crystal; space group; theory; remark; largest atomic spin magnetic moment [Bohr magnetons]
K₃NiVO₄; Cmcm; DFT (r2SCAN); -; 0.990
Sb2RuFeO6; R3; hybrid DFT (HSE06); doubtful; 4.156